C<sub>12</sub>H<sub>18</sub>ClNO<sub>2</sub> [#4] | HSE06 | computed band gap: 5.2 eV
HgV<sub>2</sub>Se<sub>4</sub> [#12] | r²SCAN+rVV10 | largest spin moment within a sphere: 1.26 μB
MgBr2 [P-3m1] | r²SCAN+rVV10 | elastic constant (C11): 64.4 GPa | elastic constant (C12): 17.6 GPa | elastic constant (C13): 7.3 GPa | elastic constant (C33): 24.3 GPa | elastic constant (C44): 5.8 GPa | elastic constant (C14): -1.5 GPa
SrCaNiSi [R3m] | r²SCAN+rVV10 | field gradient's asymmetry (Ni): 0.00 | quadrupole coupling size (Ni): 13.2 MHz | highest NQR line (Ni): 6.61 MHz | field gradient Vzz (Si): 2.43 ×10²¹ V/m² | field gradient's asymmetry (Si): 0.00